Calculated properties

I adatom on Ru(0001) precovered with 5.9 CH3 per nm², 1.02 nm² cell
functional: RPBE//rev-vdW-DF2
remark: the same calculation in rev-vdW-DF2 missed its lab check on clean surfaces
binding energy to the surface (negative if bound): -2.70 eV
adsorption energy relative to that on the clean surface (positive = destabilized): 0.27 eV

(0001)-oriented β-Si3N4 with 6.0 NH2 and 6.0 NH surface species per nm², band of the antisymmetric Si-N stretch of N bonded to Hf and two Si (one mode per cell) at the reacting site after the step N-H* + HfI4 → N-HfI3* + HI, 1.5 nm² cell
functional: rev-vdW-DF2
remark: not checked against measurements; the product may have lower forms
out-of-plane IR intensity per cell: 47 km/mol

amorphous oxide with a metal composition of In:Ga:Zn = 2:3:1, O atom (bonded to 2 In and 2 Zn at 1.97 to 2.21 Å), defect-free, quenched sample 6
functional: r²SCAN with semicore states
remark: such values missed their lab check; a learned potential made the glass
¹⁷O NMR quadrupolar coupling parameter C_Q: -2.23 MHz

corundum (Al2O3), Zn_{Al}-Hf_{Al} complex, charge -1, spin 1/2, about C1 symmetry, nucleus: Hf with 6 O at 1.96 to 2.20 Å, part of the defect and with the most spin
functional: HSE06 hybrid DFT
remark: hardly checked against measurements for such a metal; the orbital term is left out, and may be large; the isotropic part lacks core polarization
isotropic hyperfine coupling constant of ¹⁷⁷Hf: -89.7 MHz
dipolar ¹⁷⁷Hf hyperfine coupling constant T (A∥ = a_iso + 2T): -19.8 MHz

Ar at the Cu(111)/Ta2N(0001) coincidence interface (trigonal Ta2N, Ta-terminated), substituting on the most compressed Cu site, one solute atom per 0.72 nm², matched at 13:9 surface cells, rotated by 13.9°, Ta2N strained by -1.2% and -1.2%
functional: r2SCAN meta-GGA
remark: not checked against measurements; an idealized interface, with no sites tried inside the Ta2N
segregation energy from substitutional solution in bulk copper (negative when the solute is bound): 0.19 eV

chd adsorbed on Rh(100), chd: 1,3-cyclohexadiene
functional: r²SCAN+rVV10//rev-vdW-DF2
remark: the same calculation in rev-vdW-DF2 missed its lab check on binding energies
harmonic free energy of adsorption at 10 Pa and 200 °C: -1.79 eV
harmonic free energy of adsorption at 10 Pa and 300 °C: -1.50 eV
harmonic free energy of adsorption at 10 Pa and 400 °C: -1.22 eV

silicon (111) surface terminated with one OH group per outermost atom, band of the bend of OH bonded to Si (5 modes per cell) at the reacting site before the step O-H* + MoO2Cl2 → O-MoO2Cl* + HCl, 1.2 nm² cell
functional: DFT (PBEsol)
remark: not checked against measurements; an idealized termination
out-of-plane IR intensity per cell: 130 km/mol

wurtzite GaN with Sr on 25% of the cation sites and Si on 25% of the cation sites, stress-free, one quasi-random Ga24Sr12Si12N48 cell
functional: DFT-LDA
remark: not checked against measurements
static dielectric constant perpendicular to c at fixed strain: 12.84
static relative permittivity εr along c at constant strain: 15.15